{"formula": "AlCl2(ads) → AlCl(ads) + Cl(ads) on Al/Cu-terminated θ-CuAl2(101)", "xc": "harmonic transition-state theory on r2SCAN+rVV10//rev-vdW-DF2", "remark": "the same calculation in rev-vdW-DF2 missed its lab check on barriers", "log10 of the forward rate constant in s⁻¹ at 200 °C": 9.6, "log10 of the forward rate constant in s⁻¹ at 300 °C": 10.1, "log10 of the forward rate constant in s⁻¹ at 400 °C": 10.4, "log10 k_b (s⁻¹ per site, unit coverages) at 300 °C": 8.3}
{"formula": "molybdenum", "sg": "No. 229", "case": "(100) cleavage through a layer of substitutional Pb on Mo sites, lead sheet concentration 2.52/nm², equivalent to 1 in every 4 primitive planar cells, neutral supercell, split at an interlayer distance of 1.58 Å and then relaxed, Pb on the exposed face", "xc": "r2SCAN", "remark": "r2SCAN probably overstates the clean faces' magnetism", "work function (of the face with Pb) [eV]": 3.68}
{"formula": "SiH2Cl2 on CH3-covered, Si-terminated NbSi2(10-12) (CH3 coverage 7.8 nm⁻²)", "case": "lateral cell area: 1.53 nm²", "xc": "RPBE//rev-vdW-DF2", "remark": "the same calculation in rev-vdW-DF2 missed its lab check on clean surfaces; the surface itself rearranges; it may split as it lands; an adsorbed state may be short-lived; may include a further rebuilding of the surface; it binds differently on the clean surface", "change in adsorption energy relative to the clean surface (positive = weaker binding) [eV]": 0.15}
{"formula": "substitutional Al on an Ga site near the amorphous Al2O3/amorphous InGaZnO4 interface", "case": "0.3 Å into the amorphous InGaZnO4 from interface 2, at a site bonded to 5 O, Fermi level at the VBM of amorphous InGaZnO4, against fcc Al and α-Ga", "xc": "r2SCAN", "remark": "one site in one model; not checked against measurements", "formation energy of the +1 charge state [eV]": -3.31, "formation energy of the 0 charge state [eV]": -2.76}
{"formula": "reaction CH3CH(CH3)OH* → CH3CH(CH3)O* + H* on Ru(0001) precovered with 1.3 DMPD per nm²", "case": "1.59 nm² cell, dmpd: 2,4-dimethylpentadienyl", "xc": "harmonic transition-state theory on RPBE//rev-vdW-DF2", "remark": "may be too fast, as any rise to the separated fragments isn't counted; the reactant is unbound in this method, so this means little", "log10 of the forward rate constant in s⁻¹ at 200 °C": 7.2, "log10 of the forward rate constant in s⁻¹ at 300 °C": 8.1, "log10 of the forward rate constant in s⁻¹ at 400 °C": 8.9}
{"formula": "amorphous-phase AlOF", "case": "ligand transfer F* + SiHCl(CH3)2 → H* + SiFCl(CH3)2, which hands H to a top Al atom (originally bonded to 4 F and 2 O), A = 1.39 nm² per surface cell", "xc": "r2SCAN+rVV10", "remark": "one site of one small amorphous model; the starting site has a lower form", "q_Bader(Al, reacting atom) at the TS [e]": 2.59, "q_Bader(F, reacting atom) at the TS [e]": -0.90, "q_Bader(Si, reacting atom) at the TS [e]": 2.96, "q_Bader(H, reacting atom) at the TS [e]": -0.72}
{"formula": "atomic Cl adsorbed on Si-terminated Mo3Si(110) precovered with 3.7 PF3 per nm²", "case": "1.35 nm² cell", "xc": "r2SCAN+rVV10//rev-vdW-DF2", "remark": "the same calculation in rev-vdW-DF2 missed its lab check on clean surfaces", "E_ads (negative if bound) [eV]": -3.32, "change in adsorption energy relative to the clean surface (positive = weaker binding) [eV]": 0.03}
{"formula": "HfZrO4", "sg": "P-1", "case": "Re on Zr's site, an ordered alloy", "xc": "r2SCAN", "Bader charge of the Re atom in charge state +3 [e]": 3.07, "Bader charge of the Re atom in charge state +2 [e]": 2.83, "Bader charge of the Re atom in charge state +1 [e]": 2.58, "Bader charge of the Re atom in charge state 0 [e]": 2.28, "Bader charge of the Re atom in charge state -1 [e]": 1.90, "Bader charge of the Re atom in charge state -2 [e]": 1.56}
{"formula": "monoclinic zirconium oxide", "case": "complex formed by an Al substitutional on Zr and a F interstitial defect, charge -1, spin 1/2, about C1 symmetry, nucleus: O with 3 Zr at 2.06 to 2.15 Å, 2.49 Å from the atom with the most spin", "xc": "HSE06", "remark": "this charge is never the stable one", "isotropic ¹⁷O hyperfine constant A_iso [MHz]": -6.52, "uniaxial hyperfine constant b of the oxygen-17 nucleus (A∥ = a + 2b) [MHz]": -5.97, "oxygen-17 quadrupole coupling constant (QCC) [MHz]": -1.06, "quadrupole asymmetry parameter": 0.70, "net spin within the atom's Voronoi cell [electrons]": 0.032, "integrated s spin density inside the atomic PAW sphere [electrons]": 0.001}
{"formula": "t-ZrO2:Sc (P42/nmc) with 12.5% Sc on the cation sublattice and 3.12% charge-compensating V_O on the O sublattice", "case": "-2% biaxial strain relative to the polar phase's (111) plane, lowest-energy orientation for this phase, one Zr28Sc4O62 SQS cell", "xc": "PBEsol", "remark": "not checked against measurements", "one third of the trace of the optical dielectric tensor": 5.44}
{"formula": "short-circuited capacitor of tetragonal P4mm PbZr0.5Ti0.5O3(001) with TiN(001) electrodes", "case": "17 cation planes thick, ending in (Zr,Ti)O2, ordered alloy, rock-salt TiN strained to fit the film, abrupt single-domain model, planes counted from the interface that the polarization points away from", "xc": "r2SCAN+rVV10", "remark": "not checked against measurements; the electrode is strained by up to 5.5%", "average Bader charge of the cations in cation plane 13 [e]": 2.45, "average Bader charge of the cations in cation plane 14 [e]": 1.39, "average Bader charge of the cations in cation plane 15 [e]": 2.43, "average Bader charge of the cations in cation plane 16 [e]": 1.38, "average Bader charge of the cations in cation plane 17 [e]": 2.18}
{"formula": "diffusion of the interstitial N along the coincidence interface of Al3Sc(111) with Ti(0001)", "case": "heterointerface cell of 1:4 surface cells at 0°, Ti lattice strained to fit by -1.6% and -1.6%", "xc": "RPBE", "remark": "the same calculation in r2SCAN missed its lab check; an idealized interface; the defect probably lies lower away from the interface", "migration activation energy E_a,m parallel to [10-1] [eV]": 0.58, "migration activation energy E_a,m parallel to [-12-1] [eV]": 0.58, "lowest activation energy for migration along the boundary minus that in the bulk [eV]": -0.32, "migration barrier in the easiest direction minus the bulk's, plus the segregation energy [eV]": -1.83}
{"formula": "amorphous In-Ga-Zn oxide (In:Ga:Zn = 5:1:6)", "case": "O vacancy holding one H (charge 0; as H on metal; the missing O was bonded to 2 In and 2 Zn; nearest metals In at 1.6 Å, In at 2.1 Å, Zn at 2.3 Å, Zn at 3.1 Å and Zn at 3.5 Å)", "xc": "HSE06", "remark": "not checked against measurements; a learned potential made the glass; it may ionize in a larger cell", "relative energy E_rel (zero at the mean of the two neighboring charge states, positive for a never-stable form) [eV]": 1.21}
{"formula": "boron nitride", "sg": "No. 216", "case": "complex formed by a C substitutional on N and a Mg substitutional on B, charge +1, spin 1/2, about C1 symmetry, nucleus: N with 3 B at 1.52 to 1.53 Å and 1 Mg at 1.93 Å, with the most spin", "xc": "r2SCAN on HSE06 geometries", "remark": "probably depends on the cell's size", "quadrupolar coupling constant C_Q for nitrogen-14 [MHz]": -0.55, "net spin within the atom's Voronoi cell [electrons]": 0.271}
{"formula": "O vacancy with added H and F near the interface of orthorhombic Hf0.5Zr0.5O2(100) on amorphous SiO2", "case": "0.3 Å from interface 1, on the orthorhombic Hf0.5Zr0.5O2 side", "xc": "r2SCAN", "remark": "one site in one model; this method missed its lab check", "equilibrium O-H bond length, charge state +2 [angstrom]": 0.976, "ω_e of the O-H stretch, charge state +2 [cm^-1]": 3517, "anharmonic O-H stretch vibration wavenumber, q = +2 [cm^-1]": 3305, "harmonic O–D stretching frequency, charge state +2 [cm^-1]": 2561, "O-D local vibrational mode (LVM) frequency with anharmonic correction, charge state +2 [cm^-1]": 2448}
{"formula": "amorphous In-Ga-Zn oxide (In:Ga:Zn = 1:4:1)", "case": "O atom (bonded to 2 Ga and 1 Zn; 3.07 Å from the defect) at an O vacancy holding two H (charge +2; as one H on metal and a hydroxyl; the missing O was bonded to 3 Ga and 1 Zn; nearest metals Ga at 1.8 Å, Ga at 2.0 Å, Ga at 2.4 Å, Zn at 2.7 Å and Ga at 3.5 Å)", "xc": "r2SCAN", "remark": "such values missed their lab check; a learned potential made the glass", "oxygen-17 quadrupolar coupling C_Q [MHz]": 5.87, "η (EFG)": 0.45}